DFT results

TiCrGeO6 in P42nm
functional: r2SCAN+U shifted to the HSE06 gap
calculated blueshift of the absorption onset from the bandgap: 0.21 eV
direct absorption onset at α = 10 μm⁻¹: 2.18 eV
α at 589 nm (direct transitions only): 1.0 per μm
ideal solar conversion efficiency of a 0.5 micron thick PV cell without phonon-assisted absorption: 18.4 %

Li3Tl3PdO8 in R-3m
functional: r2SCAN shifted to the HSE06 gap
calculated blueshift of the absorption onset from the bandgap: 0.86 eV
direct absorption onset at α = 10 μm⁻¹: 3.74 eV
α at 589 nm (direct transitions only): 0.00 per μm
ideal solar conversion efficiency of a 0.5 micron thick PV cell without phonon-assisted absorption: 6.3 %